First-principles data

Al-terminated θ-CuAl2(001)/N-terminated TaN(0001) (WC type) coincidence interface with Ru on the Cu site (one impurity atom per 1.08 nm², near-coincidence match of 3:15 surface cells, in-plane rotation 15°, misfit accommodated by straining TaN 0.1% and -3.7%) was studied in RPBE (remark: not checked against measurements; an idealized interface, with no sites tried inside the TaN), where its segregation energy from a substitutional site in bulk CuAl2 (negative if bound) (most stable site) equals -0.22 eV. Ta occupying Al sites at the (211) twin boundary of θ-CuAl2 (solute coverage of one atom per 0.74 nm²) was studied in GGA-PBEsol (remark: not checked against measurements), where its segregation energy from a substitutional site in bulk CuAl2 (negative if bound) (most stable site) equals -0.63 eV. Si substituting for Cu at the coincidence interface of Al-terminated θ-CuAl2(001) with Ti(0001) (one solute atom per 1.08 nm², matched at 3:15 surface cells, rotated by 15°, Ti strained by 0.1% and -3.6%) was studied in GGA-PBEsol (remark: not checked against measurements; an idealized interface, with no sites tried inside the Ti; the partner has distorted; the interface was relaxed in a higher electronic state; the solute relaxes over 1 Å off that site), where its segregation energy from a substitutional site in bulk CuAl2 (negative if bound) (most stable site) equals -1.05 eV.